{"compound": "2H-BaNiO3", "space_group": "P6_3/mmc, hexagonal", "method": "PBEsol+DMFT", "largest lasting moment of a d shell in the paramagnet [μB]": 0.000, "largest instantaneous moment of a d shell [μB]": 1.176}
{"compound": "Fe4CoMn3", "space_group": "P4/mmm", "method": "HSE06", "density of states within about 0.2 eV of the Fermi level [states/eV per atom]": 0.445, "spin polarisation near the Fermi level [%]": -51.91, "largest spin moment on one atom [μB]": 4.017}
{"compound": "TiNb4C4", "space_group": "I4/m, tetragonal", "system": "+2% [110] uniaxial strain, lateral dimensions fixed", "method": "HSE03", "density of states within about 0.2 eV of the Fermi level [states/eV per atom]": 0.400}
{"compound": "Rb4PtAs2", "space_group": "R-3m, rhombohedral", "method": "r2SCAN", "density of states within about 0.2 eV of the Fermi level [states/eV per atom]": 0.979}
{"compound": "Ca2MnBr6", "space_group": "R-3, rhombohedral", "method": "rev-vdW-DF2", "volume [Å³/atom]": 30.2}
{"compound": "BeCd3S4", "space_group": "I-42m, tetragonal", "system": "[110] axis strained uniaxially by +1%", "method": "PBEsol", "volume [Å³/atom]": 21.5}
{"compound": "Mn2Cd5Ga", "space_group": "Pbam, orthorhombic", "system": "same cell size and shape as Mn2Zn5Ga", "method": "HSE06", "density of states within about 0.4 eV of the Fermi level [states/eV per atom]": 0.319, "spin polarisation near the Fermi level [%]": -38.95, "largest spin moment on one atom [μB]": 3.953}
{"compound": "CI2Se4", "space_group": "Pna2_1, orthorhombic", "method": "r²SCAN+D3(BJ)", "remark": "doubtful: it relaxed to a cell whose proportions differ from the given one's by over 8%", "hole mass (harmonic mean over directions) [m_e]": 2.165}